DFT results

PtSn₂HfTe₈ (P2/m); rev-vdW-DF2 (remark: doubtful: it relaxed to a cell whose proportions differ from the given one's by over 8%); density of states within about 0.4 eV of the Fermi energy: 0.528 states/eV per atom
Sn₄SeS₃Te₄ (Cm), under +3.6% shear between [010] and [100]; mBEEF; density of states within about 0.4 eV of the Fermi energy: 0.167 states/eV per atom
Mo₆NbTa₅ (Immm), under biaxial strain of -4.5% in the (100) plane; r2SCAN meta-GGA; density of states within about 0.4 eV of the Fermi energy: 0.636 states/eV per atom; strain energy Es: 83.26 meV/atom; average in-plane normal stress (+ tensile, − compressive): -19.93 GPa
Co₈WTiTa₂ (P4̄m2), external pressure of 6 GPa; GGA-PBEsol; density of states within about 0.4 eV of the Fermi energy: 1.430 states/eV per atom; spin polarization ratio near the Fermi energy: -6.39 %; maximum atom-resolved spin moment: 0.218 μB
Co₆ZrP₄ (P6̄m2), under biaxial strain of -1.2% in the (101̄0) plane; DFT-LDA; density of states within about 0.4 eV of the Fermi energy: 0.664 states/eV per atom
In₇Ag₂LaCa₂ (R3̄m); HSE06 hybrid DFT; density of states within about 0.4 eV of the Fermi energy: 0.335 states/eV per atom
Ta₆O (C2/m); r2SCAN+SOC; density of states within about 0.4 eV of the Fermi energy: 0.586 states/eV per atom
CuAgCo₂ (Pmma); HSE06 hybrid DFT (remark: doubtful: the cells may be in different spin or electronic states, so their differences needn't come from the stated change); density of states within about 0.4 eV of the Fermi energy: 0.276 states/eV per atom; spin polarization ratio near the Fermi energy: -15.58 %; maximum atom-resolved spin moment: 2.182 μB
WHfN₂ (P6̄), under biaxial strain of -1.6% in the (101̄0) plane; HSE06 hybrid DFT; density of states within about 0.4 eV of the Fermi energy: 0.097 states/eV per atom
Ni₅Ba₆S₁₅ (R32); SCAN+rVV10; density of states within about 0.4 eV of the Fermi energy: 0.565 states/eV per atom
Fe₆C₃N₂ (R3̄m), external pressure of 6 GPa; r2SCAN+rVV10; density of states within about 0.4 eV of the Fermi energy: 0.735 states/eV per atom
NbTiSi₄ (C2/m); MS2; density of states within about 0.4 eV of the Fermi energy: 0.395 states/eV per atom
Ni₇Ge₂Si₂ (P3m1), external pressure of 6 GPa; GGA-PBEsol; density of states within about 0.4 eV of the Fermi energy: 0.495 states/eV per atom
Cd6Se5Te (P-3m1); vdW-DF-cx; density of states within about 0.4 eV of the Fermi energy: 0.232 states/eV per atom
Ti₂TaHfO₈ (C2/m); GGA-PBEsol; density of states within about 0.4 eV of the Fermi energy: 0.453 states/eV per atom; spin polarization ratio near the Fermi energy: 42.23 %; maximum atom-resolved spin moment: 0.356 μB
NiCd₅O₆ (P31m); optB88-vdW+U (remark: doubtful: the run may have ended in a false, metastable or unconverged electronic or spin state); density of states within about 0.4 eV of the Fermi energy: 0.198 states/eV per atom; spin polarization ratio near the Fermi energy: -82.80 %; maximum atom-resolved spin moment: 1.788 μB
PdSb (Cmcm); r2SCAN meta-GGA; density of states within about 0.4 eV of the Fermi energy: 0.427 states/eV per atom
Ti₂MgO₄ spinel (Fd3̄m), -3.6% biaxial strain in (111), no Poisson relaxation; GFN1-xTB (tight binding); density of states within about 0.4 eV of the Fermi energy: 0.961 states/eV per atom; strain energy Es: 23.66 meV/atom; average in-plane normal stress (+ tensile, − compressive): -12.98 GPa
GaIn₃Ni₈Fe₄ (Pm3̄m); GGA-PBEsol; density of states within about 0.4 eV of the Fermi energy: 1.015 states/eV per atom; spin polarization ratio near the Fermi energy: -54.88 %; maximum atom-resolved spin moment: 2.932 μB
In₃AsSb₂ (P3̄m1), P3m1 ordered phase, 17% dissimilar pairs; GGA-PBEsol (remark: doubtful: a label or description may not fit the structure that was computed); density of states within about 0.4 eV of the Fermi energy: 0.526 states/eV per atom; configurational energy relative to the ordered P3̄m1 structure containing 33% unlike pairs: 0.412 meV/atom
IrNbGe (P4̄2m); r2SCAN+D3(BJ); density of states within about 0.4 eV of the Fermi energy: 0.226 states/eV per atom
MgRh4Al3 (Cmmm); GGA-PBEsol; density of states within about 0.4 eV of the Fermi energy: 0.195 states/eV per atom; energy per atom referenced to the P4/mmm atomic arrangement: -0.976 meV/atom
NbHfCS (P6̄m2); r2SCAN-L; density of states within about 0.4 eV of the Fermi energy: 0.345 states/eV per atom
TaSn3S2Se6 (P3m1), at 4.5 GPa; HSE06+D3(BJ); density of states within about 0.4 eV of the Fermi energy: 0.134 states/eV per atom